Within HSE06 hybrid DFT, an O vacancy with added H and F near the interface of nitrided SiO2 on the polar faces of 4H-SiC (0.9 Å deep in nitrided amorphous SiO2, counted from interface 1 (Si face (0001) of 4H-SiC)) (remark: one site in one model; a metastable level; this method missed its lab check) is found to have a transition level above valence band of 4H-SiC (+2/+1) of 1.60 eV.